Calculated properties

Q: What does PBEsol give for NiAgPd2Sn2 (P3m1)?
A: The average volume per atom is 16.2 A^3/atom.

Task: estimate the HSE06 result for CsRb3Cu2Sn2 (Pm) (+1% biaxial strain in the (010) plane, other dimensions held).
Answer: density of states N(E) averaged over approximately E_F ± 0.2 eV 0.491 states/eV per atom

Q: What does HSE06 give for Pb2ZnSn3S6 (C2/m)?
A: The calculated energy gap is 0.73 eV.

Task: estimate the PBEsol+DMFT result for AgFeSnSe4 (Imma).
Answer: largest screened d-shell local moment in the paramagnetic phase 0.968 Bohr magnetons, maximum equal-time d-shell moment 1.778 Bohr magnetons and ratio of the quasiparticle effective mass to the band mass 1.924

Task: estimate the HSEsol+SOC result for Ba2Pt3AgSn4 (P-4m2).
Answer: average volume per atom 23.8 A^3/atom

Task: estimate the HSE06 result for HfScIr2 (P42/mmc) (+2.4% uniaxial strain along [100]).
Answer: average volume per atom 17.0 A^3/atom

Q: What does r2SCAN give for HfZrSi2 (P4/mmm) (+3% uniaxial strain along [100], other dimensions held)?
A: The mean nearest-neighbour distance is 2.685 Å, the minimum distance from Hf to its nearest neighbors is 2.685 Å and the maximum distance from Hf to its first-shell neighbors is 2.726 Å.

Task: estimate the r2SCAN result for MoO3-II (P21/m).
Answer: median optical transition energy 5.899 eV

Task: estimate the r2SCAN result for CsIO3 (caesium iodate) (R3m) (-2.4% biaxial strain in the (0001) plane, other dimensions held) (remark: doubtful: two programs disagree under PBEsol).
Answer: mean nearest-neighbour distance 2.086 Å, minimum distance from O to its nearest neighbors 1.813 Å and maximum distance from O to its first-shell neighbors 1.813 Å

Q: What does r2SCAN give for AgCd2AlS4 (I-42m)?
A: The average volume per atom is 23.3 A^3/atom.

Q: What does LDA give for CdSiN2 (R-3m) (on the lattice of CdCN2)?
A: The density of states N(E) averaged over approximately E_F ± 0.2 eV is 0.170 states/eV per atom and the mean Fermi speed is 2.978 10⁵ m/s.

Q: What does r2SCAN give for Cs2RbAsF6 (Fm-3m)?
A: The calculated energy gap is 4.90 eV.

Task: estimate the SCAN result for MgCdS2 (P4/mmm) (at 3 GPa).
Answer: average volume per atom 18.4 A^3/atom

Task: estimate the PBEsol result for Cd4SSe2Te (I-42m).
Answer: effective mass of electrons 0.06 mₑ

Task: estimate the HSE06 result for Mg3Y4Co2 (P2/m).
Answer: calculated energy gap 0.00 eV

Task: estimate the PBEsol result for CaAg2Se4 (I41/a) (at 1 GPa).
Answer: density of states N(E) averaged over approximately E_F ± 0.4 eV 0.310 states/eV per atom

Q: What does r2SCAN give for Co2NiGa3 (P4/mmm) (-1.5% biaxial strain in the (001) plane)?
A: The average volume per atom is 11.6 A^3/atom.

Task: estimate the HSE06 result for GaAlPAs (Pmm2).
Answer: calculated direct gap E_g,dir 2.158 eV

Q: What does PET-OMat-S (machine-learned potential) give for TaNbWMo (P-43m)?
A: The v_t (polycrystal) is 2.103 km/s and the θ_D^el is 274.7 K.

Task: estimate the r2SCAN result for Pd2InBi3 (Amm2).
Answer: density of states N(E) averaged over approximately E_F ± 0.2 eV 0.493 states/eV per atom

Task: estimate the HSE06 result for ScFe2CoC (P4/mmm).
Answer: average volume per atom 12.7 A^3/atom

Task: estimate the HSE06 result for FePdSe4 (R-3).
Answer: calculated energy gap 0.00 eV

Q: What does r2SCAN give for Nb4CuTe8 (F-43m)?
A: The density of states N(E) averaged over approximately E_F ± 0.4 eV is 0.799 states/eV per atom, the Voigt–Reuss–Hill shear modulus is 24.54 GPa, the Young's modulus (Voigt–Reuss–Hill average) is 65.04 GPa, the elastic constant C11 is 92.71 GPa, the elastic constant C12 is 46.76 GPa and the elastic constant C44 is 25.64 GPa.

Q: What does AM05 give for La2Ag3Ni (Pmm2)?
A: The density of states N(E) averaged over approximately E_F ± 0.2 eV is 0.792 states/eV per atom.

Experiment gives unstrained SnSe (Pnma) a smallest direct gap of 1.3 eV.
Task: estimate the HSE06 result for SnSe (I4/mmm) (on the lattice of PbSe).
Answer: calculated direct gap E_g,dir 1.333 eV and median optical transition energy 2.776 eV

Q: What does HISS give for LuMn2Sn2 (I4/mmm) (-4.5% biaxial strain in the (100) plane) (remark: not the ground state)?
A: The density of states N(E) averaged over approximately E_F ± 0.2 eV is 0.469 states/eV per atom, the maximum local spin moment is 4.439 Bohr magnetons, the strain energy E_s is 32.59 meV atom⁻¹ and the mean in-plane stress (negative in compression) is -5.305 GPa.

Q: What does PBEsol give for MoNi3 (Pmmn)?
A: The density of states N(E) averaged over approximately E_F ± 0.2 eV is 0.785 states/eV per atom, the Voigt–Reuss–Hill shear modulus is 101.9 GPa, the Young's modulus (Voigt–Reuss–Hill average) is 270.3 GPa, the Poisson's ratio from the Hill-averaged bulk and shear moduli is 0.327, the longitudinal sound velocity v_l (polycrystalline) is 6.328 km/s and the v_t (polycrystal) is 3.211 km/s.

Task: estimate the PBEsol result for Nb5In3 (Cmmm).
Answer: density of states N(E) averaged over approximately E_F ± 0.2 eV 0.641 states/eV per atom, Voigt–Reuss–Hill shear modulus 58.52 GPa, Young's modulus (Voigt–Reuss–Hill average) 155.6 GPa, Poisson's ratio from the Hill-averaged bulk and shear moduli 0.329, longitudinal sound velocity v_l (polycrystalline) 5.045 km/s and v_t (polycrystal) 2.546 km/s

Q: What does HSE06 give for Sc2V2AsP3O16 (Cm) (spins ferromagnetic)?
A: The calculated energy gap is 3.37 eV.

Task: estimate the PBEsol result for Ta2NbW8 (C2/m) (at 6 GPa).
Answer: density of states N(E) averaged over approximately E_F ± 0.4 eV 0.413 states/eV per atom

Q: What does r2SCAN give for Pb2CuWO6 (C2/m)?
A: The E_form is -1.61 eV/atom.

Q: What does MS-PBEl give for La2GaAl2Sn (Ama2) (remark: doubtful: it includes the strain energy of another functional's geometry)?
A: The energy relative to the P-6m2 ordering with 25% unlike pairs is -23.77 meV atom⁻¹.